First-principles data

- HgZn5S3Se3 (space group P3m1): PBE ΔH$_f$ -0.64 eV atom⁻¹
- Pb$_2$Si$_4$C$_5$Ge (space group P3m1, no. 156): LDA (remark: doubtful: it includes the strain energy of another functional's geometry) ΔH$_f$ 0.36 eV atom⁻¹
- ScInGeSiO$_7$ (space group P1, no. 1): RPBE (remark: doubtful: it includes the strain energy of another functional's geometry) ΔH$_f$ -2.16 eV atom⁻¹
- TaZrTi$_2$Si$_4$ (tantalum zirconium titanium silicide) (space group Pm, no. 6): PBEsol ΔH$_f$ -0.79 eV atom⁻¹
- La$_3$YO$_6$ (lanthanum yttrium oxide) (space group Pm, no. 6): vdW-DF (remark: doubtful: it includes the strain energy of another functional's geometry) ΔH$_f$ -3.77 eV atom⁻¹
- Bi$_2$FeAlO$_6$ (bismuth iron aluminum oxide) (space group R3, no. 146): r2SCAN (remark: doubtful: it includes the strain energy of another functional's geometry) ΔH$_f$ -1.91 eV atom⁻¹
- WSeS (space group P$\bar{6}$m2, no. 187): r2SCAN (remark: doubtful: it includes the strain energy of another functional's geometry) ΔH$_f$ -0.74 eV atom⁻¹
- Cu$_3$Sn intermetallic (space group P6$_3$/mmc, no. 194): PBEsol ΔH$_f$ -0.03 eV atom⁻¹; vs experimental value: Cu3Sn (ε): formation enthalpy = -33 kJ/mol, or -0.085 eV/atom (298 K)
- SnSb$_2$Te$_4$, free-standing 2D crystal: PBEsol ΔH$_f$ -0.14 eV atom⁻¹
- SnSb (tin antimonide) (space group P$\bar{6}$m2, no. 187): LDA ΔH$_f$ 0.10 eV atom⁻¹
- Sn$_3$Si (tin silicide) (space group P3m1, no. 156): PBE ΔH$_f$ 0.13 eV atom⁻¹
- Nb$_2$O$_5$ (niobium oxide) (space group Cmmm, no. 65): MACE-MPA-0 (machine-learned potential) ΔH$_f$ -2.72 eV atom⁻¹; vs experimental value: Nb2O5 (phase not stated): formation enthalpy = -1905 kJ/mol, or -2.821 eV/atom (298 K)
- Dy2V10Fe3 (space group P4/mbm): PBE ΔH$_f$ 0.38 eV atom⁻¹
- Al$_3$Ti$_3$C$_4$ (aluminum titanium carbide) (space group P3m1, no. 156): PBE (remark: doubtful: it includes the strain energy of another functional's geometry) ΔH$_f$ -0.25 eV atom⁻¹
- MgHg$_3$S$_3$Se (space group Pm, no. 6): PBE (remark: doubtful) ΔH$_f$ -0.43 eV atom⁻¹
- TiVW intermetallic (space group Imma, no. 74): PET-OMat-S (machine-learned potential) ΔH$_f$ 0.00 eV atom⁻¹